Calculated properties

a-Al<sub>2</sub>O<sub>3</sub> (7.2 OH/nm²), reaction OH* + FC6H4NH2 → C6H5FN* + H2O, 1.11 nm² cell by r²SCAN+rVV10 (remark: one patch of a glass that a learned potential made; the slab has a lower form) -> d<sub>TS</sub>(H–O) of the bond formed in the reaction 1.21 angstrom, d<sub>TS</sub>(Al–N) of the bond formed in the reaction 2.00 angstrom, d<sub>TS</sub>(N–H) of the bond cleaved in the reaction 1.31 angstrom, d<sub>TS</sub>(Al–O) of the bond cleaved in the reaction 1.99 angstrom, lower bound on ν<sub>imag</sub> of the transition state 974 cm-1, zero-point vibrational energy (ZPVE) correction to the transition-state energy vs separated reactants -0.05 eV
methylated amorphous SiO2 (a model of SiOCH), with 2.8 Si-CH3 and 1.4 OH per nm², reaction C2H3O2* + H* → AcOH at a full inhibitor layer of acetic acid (bound by AcOH + OH* → C2H3O2* + H2O; 0.7 per nm²), 1.45 nm² cell by r²SCAN+rVV10 (remark: one patch of a glass that a learned potential made; the saddle may be that of another motion; the slab may have a lower form) -> d<sub>TS</sub>(H–O) of the bond formed in the reaction 2.37 angstrom, d<sub>TS</sub>(O–Si) of the bond formed in the reaction 3.66 angstrom, d<sub>TS</sub>(O–H) of the bond cleaved in the reaction 0.96 angstrom, d<sub>TS</sub>(O–Si) of the bond cleaved in the reaction 2.04 angstrom, lower bound on ν<sub>imag</sub> of the transition state 164 cm-1, ZPE correction to the barrier -0.03 eV
amorphous HfO2 with 6.7 OH per nm², reaction OH* + BuSH → SBu* + H2O (BuSH = butanethiol), 1.19 nm² cell by r²SCAN+rVV10 (remark: one patch of a glass that a learned potential made) -> d<sub>TS</sub>(H–O) of the bond formed in the reaction 1.18 angstrom, d<sub>TS</sub>(Hf–S) of the bond formed in the reaction 2.76 angstrom, d<sub>TS</sub>(S–H) of the bond cleaved in the reaction 1.68 angstrom, lower bound on ν<sub>imag</sub> of the transition state 177 cm-1